Simulation summary

beta-gallium oxide [C2/m], cerium-for-gallium substitution (Ce_Ga), octahedrally coordinated Ga site, q = +1, defect density 1e20 cm⁻³, without phonon-carrier scattering, orientation-averaged
functional: HSE06 (partly with r²SCAN force constants) + T-matrix and Boltzmann transport
remark: the same calculation in r2SCAN missed its lab check on dopants that give free carriers; the defect's scattering is probably a little low
phonon thermal conductivity at 300 K with mean free paths limited to 20 nm by boundary scattering: 4.78 W m-1 K-1
phonon thermal conductivity at 300 K with mean free paths limited to 100 nm by boundary scattering: 6.91 W m-1 K-1
phonon thermal conductivity at 300 K with mean free paths limited to 1000 nm by boundary scattering: 9.72 W m-1 K-1

4H-silicon carbide, calcium-for-carbon substitution (Ca_C), 4H, C(h) site, q = +2, Ca off-center, no phonon–carrier scattering, defect density 1e20 cm⁻³, orientational average
functional: HSE06 (partly with r²SCAN force constants) + T-matrix and Boltzmann transport
remark: the same calculation in r2SCAN missed its lab check on dopants that give free carriers; the defect's scattering is probably a little low; may not be converged in the phonon mesh; rough, as its electronic state depends on the k-points
κ_L (300 K, defect IFC perturbation only): 159 W m-1 K-1